[r2SCAN] O vacancy with added F near the amorphous Hf0.5Zr0.5O2/amorphous SiO2 interface, in the amorphous Hf0.5Zr0.5O2, 1.2 Å away from interface 1 (remark: one site in one model; shallow levels aren't counted): stable charge state q for any EF in the a-Hf0.5Zr0.5O2 gap = 1 e